With MACE-MPA-0 (machine-learned potential), we obtain for Cu3FeZr4 (Pmmm) a frequency of the lowest Γ-point optical mode (negative values denote imaginary frequencies) of -40.47 1/cm.

Calculations on CuAuPtFe (I-4m2) with GGA-PBEsol yield a ρ of 15.34 g/cc, an avg. NN distance rNN of 2.669 Å, an a of 3.893 Å, a cell parameter along the c axis of 7.308 Å and an Au-site bond length averaged over the 12 nearest neighbours of 2.697 Å.